DFT results

MgCd<sub>2</sub>ZnO<sub>4</sub> [Pmm2] / GGA-PBEsol / frequency of the lowest Γ-point optical mode (negative values denote imaginary frequencies) 57.39 cm⁻¹ / average lattice thermal conductivity at 300 K 14.74 W m-1 K-1 / mean phonon thermal conductivity κ<sub>ph</sub> at 300 K, excluding phonon-isotope scattering 15.47 W m-1 K-1
HfNb<sub>2</sub>Te<sub>6</sub> [P-31m] / HSE06+D3(BJ) / atomic volume 24.8 Å³/atom